Mg2RhAl4Ge2 [C2/m] by HSE06 → density of electronic states g(E) within roughly 0.4 eV on either side of the Fermi level 0.176 states/eV per atom
rock-salt CrN [Fm-3m], Si substituting for Cr, 1 in 16 by BEEF-vdW (remark: not the ground state) → density of electronic states g(E) within roughly 0.4 eV on either side of the Fermi level 0.829 states/eV per atom, spin polarisation of the electronic states near the Fermi level 51.91 %, maximum site-projected spin moment 2.165 Bohr magnetons
MgAu<sub>5</sub>Bi [#123], Li substitutional on Au (Li<sub>Au</sub>) (12-fold site), substitution level 1/20 by OFR2 → density of electronic states g(E) within roughly 0.4 eV on either side of the Fermi level 0.357 states/eV per atom
YTaGe [P4/nmm] by OFR2 → density of electronic states g(E) within roughly 0.4 eV on either side of the Fermi level 0.727 states/eV per atom
Mg<sub>3</sub>TiNi<sub>4</sub> [#123], Ag substitutional on Ni (Ag<sub>Ni</sub>) (9-fold site), substitution level 1/16 by r²SCAN → density of electronic states g(E) within roughly 0.4 eV on either side of the Fermi level 0.591 states/eV per atom
TaCuAl<sub>6</sub> [#123], neutral Al vacancy (V<sub>Al</sub>) (next to 8 Al and 4 Cu), 32 atoms/cell by r²SCAN → density of electronic states g(E) within roughly 0.4 eV on either side of the Fermi level 0.458 states/eV per atom
YPt<sub>6</sub>Ga [#123], Li substitutional on Ga (Li<sub>Ga</sub>), substitution level 1/4 by r²SCAN → density of electronic states g(E) within roughly 0.4 eV on either side of the Fermi level 0.629 states/eV per atom
RhCoPd<sub>2</sub>As<sub>2</sub> [#115], Zn substitutional on Pd (Zn<sub>Pd</sub>), substitution level 1/8 by WC → density of electronic states g(E) within roughly 0.4 eV on either side of the Fermi level 0.409 states/eV per atom
MgCuSb [#36], neutral Mg-on-Sb antisite defect (Mg<sub>Sb</sub>), 24 atoms/cell by r²SCAN → density of electronic states g(E) within roughly 0.4 eV on either side of the Fermi level 0.167 states/eV per atom
Mg<sub>8</sub>LaZn<sub>4</sub> [#12] by r²SCAN → density of electronic states g(E) within roughly 0.4 eV on either side of the Fermi level 0.336 states/eV per atom
Ca<sub>2</sub>Pt<sub>3</sub>CuAl<sub>4</sub> [#21], Ga substitutional on Al (Ga<sub>Al</sub>) (site 1 of 3), substitution level 1/12 by r2SCAN+rVV10 → density of electronic states g(E) within roughly 0.4 eV on either side of the Fermi level 0.468 states/eV per atom
In<sub>5</sub>Ga<sub>2</sub>Sb<sub>7</sub> [#22], Hg substitutional on In (Hg<sub>In</sub>) (site 3 of 3), substitution level 1/15 by v2-sregTM → density of electronic states g(E) within roughly 0.4 eV on either side of the Fermi level 0.419 states/eV per atom